DFT results

Formula & Symmetry & Case & Functional & Result \\
\hline
rock salt CaS & Fm$\bar{3}$m & ε_[001] = -1%, uniaxial & PET-OMAD-S (machine-learned potential) & energy relative to the unstrained cell 0.930 meV/atom; uniaxial stress, positive in tension -1.352 GPa \\
TiTaN$_2$ & P4/mmm & - & DFT-LDA & mean Fermi velocity 9.012 10⁵ m/s \\